- indium gallium zinc oxide (space group P2/m), Tc replacing Ga, Ga and Zn ordered in rows, charge +2, spin 1, about Cs symmetry, nucleus: O with 1 Tc at 1.78 Å and 2 Zn at 2.09 Å, 1.78 Å from the atom with the most spin: HSE06 hybrid DFT smallest-magnitude principal value of the ¹⁷O hyperfine tensor 6.92 MHz, oxygen-17 hyperfine interaction tensor eigenvalue with the middle absolute value 8.36 MHz, ¹⁷O principal hyperfine coupling constant (largest in magnitude) -27.8 MHz, core contribution to the ¹⁷O Fermi contact term 6.56 MHz
- zinc-blende Si0.5Ge0.5, vanadium interstitial defect, an ordered alloy, net spin 4 μB at charge +1 and 3 μB at charge 0, in a metastable form at charge 0: r2SCAN meta-GGA (remark: a lower electronic state was found; such energies were too low in their lab check) vertical excitation energy from the defect level to the CBM, initial charge state 0 0.08 eV, vertical photoluminescence energy for hole capture at charge 0 0.69 eV
- Cu substituting for Co at the coincidence interface of Si-terminated CoSi2(111) with N-terminated WC-type TaN(0001), substituting for Co 1.9 Å from the interface plane, one solute atom per 0.86 nm², matched at 7:12 surface cells, rotated by 10.9°, TaN strained by -2.2% and -2.2%: r2SCAN meta-GGA (remark: not checked against measurements; an idealized interface, with no sites tried inside the TaN; a lower structure may exist; the clean interface may be only metastable) segregation energy relative to a substitutional site in bulk CoSi2 (negative = favorable segregation) -0.12 eV
- theta-aluminum(III) oxide, F replacing O paired with a H interstitial defect, in its lowest form at each charge: HSE06 hybrid DFT (remark: not checked against measurements) (0/-2) charge transition level above the VBM at -1.5% hydrostatic volume change 6.591 eV, defect level E(0/-2) − Ev, (001) biaxial strain of -2% 6.668 eV, thermodynamic transition level ε(0/-2) relative to the valence band maximum, uniaxial stress along [100] giving -1% strain 6.556 eV, thermodynamic transition level ε(0/-2) relative to the valence band maximum, uniaxial stress along [100] giving +1% strain 6.535 eV
- amorphous SiO2, reaction Si-O + HBr → Si-Br + H-O of one molecule with one Si-O bond, at one 1.61 Å bond picked as typical, with the attacked Si bonded to 4 O, and the leaving O to 2 Si at an angle of 158° to the bond: rev-vdW-DF2 on r2SCAN+rVV10 geometries (remark: barely checked against measurements; a learned potential made the glass; probably about 0.2 eV too low, to judge by coupled cluster on molecules) ETS (vs. free gas + empty glass) 1.57 eV, barrier height from the molecule's lowest-energy configuration adjacent to the bond 1.81 eV
- amorphous In-Ga-Zn oxide (In:Ga:Zn = 1:3:2), In atom (bonded to 6 O; to 5 O without the defect; 3.74 Å from the defect) at an O vacancy holding one H (charge +1; as H on metal; the missing O was bonded to 3 Ga and 1 Zn; nearest metals Ga at 1.8 Å, Ga at 2.2 Å, Ga at 2.3 Å, Zn at 2.3 Å and Ga at 2.9 Å): HSE06 on r2SCAN geometries (remark: such values missed their lab check, which had only other elements; a learned potential made the glass) ¹¹⁵In quadrupolar coupling constant C_Q 255 MHz
- adsorbed cobalt cluster of 6 atoms on clean monoclinic HfO2(-111), lowest form found, unreacted with the surface: r2SCAN+rVV10 (remark: this method missed its lab check; rests on an intact structure that is metastable against reacting with the surface) average adatom–adatom binding energy per atom of the cluster, isolated-adatom reference (positive = attractive) 1.21 eV, reaction energy for cluster(N) → cluster(N−1) + isolated adatom, all adsorbed 1.76 eV
- Σ9 (771)/(-5-57)[1-10] asymmetric tilt grain boundary in rock-salt TiN: LAK + Landauer transport (remark: the same calculation in r2SCAN missed its lab check on pure metals' clean boundaries; a lower structure may exist) areal resistance 1.41 fΩ m², mean electron reflection probability for incidence from the (771) grain 63.9 %, mean electron reflection probability for incidence from the (-5-57) grain 65.2 %, Landauer conductance per unit area 0.4573 ×10¹⁵ S/m²
- the gas-phase reaction In(nPr)3 → InH(nPr)2 + propene: transition-state theory on r2SCAN-D4//PBE0-D3(BJ) (remark: not checked against measurements) log10 of the high-pressure-limit unimolecular rate constant k∞ in s⁻¹ at 200 °C -0.2, log10 of the high-pressure-limit unimolecular rate constant k∞ in s⁻¹ at 300 °C 2.3, log10 of the high-pressure-limit unimolecular rate constant k∞ in s⁻¹ at 400 °C 4.0
- isolated Ru adatom on the clean, W-terminated WC(0001) surface: transition-state theory on rev-vdW-DF2 with r2SCAN+rVV10's prefactor (remark: the same calculation in r2SCAN+rVV10 missed its lab check on barriers) hopping rate per path in the easiest direction at 25 °C 18 s⁻¹, hopping rate per path in the easiest direction at 100 °C 3500 s⁻¹, hopping rate per path in the easiest direction at 250 °C 1.4e+06 s⁻¹, hopping rate per path in the easiest direction at 400 °C 3.9e+07 s⁻¹
- single Ru adatom on a free-standing h-BN monolayer containing a divacancy: RPBE on r2SCAN+rVV10 geometries (remark: the same calculation in r2SCAN+rVV10 missed its lab check; the saddle is unconfirmed) ΔETS for atom permeation, referenced to the gas-phase atom -6.39 eV, energy of the penetration transition state referenced to the adatom on the pristine sheet -6.05 eV
- substrate-free brookite-type TiO2 film ((001) orientation, 6 cation layers), indexed on a 9.2 × 5.4 × 5.1 Å cell, with 2 HCl taken up on each face per 50 Å² cell: r2SCAN on r2SCAN+rVV10 geometries (remark: not checked against measurements) γ_surf (mean of both faces, relative to the crystal and free HCl at 0 K) 0.36 J m⁻², [E(slab + n HCl) − E(bare slab) − n E(HCl)]/n -1.233 eV